Computed values

Q: What does LDA give for oxygen-deficient Sc-doped rutile TiO2 (2 Ti-site Sc and 1 O vacancy in 8 f.u.) ((110) film with in-plane lattice fixed to MoO2, most favorable arrangement found, space group Cm, No. 8) (remark: not checked against measurements; for one orientation of the dopants)?
A: The strain energy E_strain relative to the zero-stress cell is 279.2 meV per formula unit, the average in-plane stress σ_avg (> 0 for tension) is -3.1 GPa, the in-plane misfit strain from the basal lattice constant (tensile positive) is 4.75 % and the in-plane epitaxial strain applied through c (positive for tension) is -8.77 %.

Task: estimate the r2SCAN + Boltzmann transport with a constant mean free path result for YPd (Cmcm, no. 63) (geometry optimized at the r²SCAN level, axis convention a < c < b) (remark: this method missed its lab check; the mean Hall coefficient's sign depends on the scattering that is assumed; the bands' parts of the mean Hall coefficient nearly cancel, so unequal scattering could change even its sign; so anisotropic that a polycrystal's value can lie far from the mean).
Answer: ordinary Hall coefficient R0 at 295 K in a weak field parallel to a (negative for electron-like carriers) -0.375 ×10⁻¹⁰ m³/C, ordinary RH at 295 K (H ∥ b, low-field limit, negative if electron-like) 0.317 ×10⁻¹⁰ m³/C, low-field ordinary RH (295 K, H ∥ c) 0.208 ×10⁻¹⁰ m³/C and orientationally averaged weak-field ordinary Hall coefficient at 295 K 0.050 ×10⁻¹⁰ m³/C

Q: What does transition-state theory on optB88-vdW//r2SCAN+rVV10 give for the reaction ethanedithiol → HS* + C2H4* + HS* (in which further bonds part too; ethanedithiol = 1,2-ethanedithiol) on clean copper (111) surface (surface cell area 0.88 nm², p = 10 Pa) (remark: r2SCAN+rVV10 missed its lab check on sticking probabilities; other bonds change too; with estimated vibrations)?
A: The base-10 logarithm of the per-site net rate in s⁻¹ at 150 °C, assuming no competing reactions is 4.0, the base-10 logarithm of the per-site net rate in s⁻¹ at 250 °C, assuming no competing reactions is 3.3, the base-10 logarithm of the per-site net rate in s⁻¹ at 350 °C, assuming no competing reactions is 1.0 and the base-10 logarithm of the per-site net rate in s⁻¹ at 450 °C, assuming no competing reactions is -1.0.

Q: What does optB88-vdW//rev-vdW-DF2 give for Ti(CH3)(NH2)Cp2 adsorbed on N/Ti-terminated TiN(100) (remark: the same calculation in rev-vdW-DF2 missed its lab check)?
A: The E_form using solid Ti and CH4, NH3 and H2 gases as references is 8.78 eV.

Task: estimate the PBEsol ΔSCF on r2SCAN+rVV10 geometries result for a Si atom (bonded to 2 F, and to O of the surface) of intact adsorbed SiF2 on hydroxylated α-Al2O3(0001) termination with 15.3 μ-OH/nm² (surface coverage 0.73 nm⁻²) (remark: not checked against measurements).
Answer: Si 2p3/2 BE shift from Si with 2 bonded F neighbors in SiF2 vapor -4.03 eV

Task: estimate the transition-state theory on rev-vdW-DF2//r2SCAN+rVV10 result for MoCl5 adsorbed on a full inhibitor layer of ethanol (bound by EtOH → C2H5O* + ½ H2; 5.9 per nm²) on bare Mo(110) (1.54 nm² cell, gas at 10 Pa) (remark: not checked against measurements; the adsorbed precursor is ionized, so this holds only at about one per cell; with estimated vibrations).
Answer: log10 θ_mol,eq (fractional, non-reactive) at 400 °C 0.0

Q: What does transition-state theory on HSE06-D3(BJ)//r2SCAN+rVV10 give for the reaction Si2H6(g) → Si2H5* + H* (dissociative adsorption) at the two atoms of one dimer (bare Si and bare Si) on clean Si(001)-2×1, calculated in a cell of four dimers (1.18 nm² cell) (remark: r2SCAN+rVV10 missed its lab check on barriers)?
A: The base-10 logarithm of the rate constant (s⁻¹) at 1000 °C, with the adsorbed state as the initial state is 11.5.

Task: estimate the rev-vdW-DF2//r2SCAN+rVV10 result for the reaction O-H* + Hf(MeCp)2Me(OMe) → O-Hf(MeCp)2Me* + MeOH (Hf(MeCp)2Me(OMe) = methoxo(methyl)bis(methylcyclopentadienyl)hafnium) at a full inhibitor layer of acetic acid (bound by AcOH + OH* → C2H3O2* + H2O; 3.4 per nm²) on amorphous SiO2 with 4.1 OH per nm² (1.45 nm² cell) (remark: not checked against measurements; a spectator ligand has slipped on or left its metal; one patch of a glass that a learned potential made; the slab has a lower form).
Answer: reaction energy to the adsorbed products, relative to the separated reactants 1.34 eV and ΔE_rxn (separated reactants → separated products) 1.45 eV